m-HfO2, pair made of an indium atom occupying a hafnium lattice site and copper in an interstitial position, charge 0, atom: Cu with 5 O at 1.98 to 2.32 Å, 1 In at 2.46 Å and 2 Hf at 2.66 to 2.80 Å, part of the defect / PBEsol ΔSCF on r²SCAN geometries (remark: such values missed their lab check, which had only other elements) / Cu 2p core-level binding energy shift relative to substitutional Cu on the Hf site in charge state -3 2.45 eV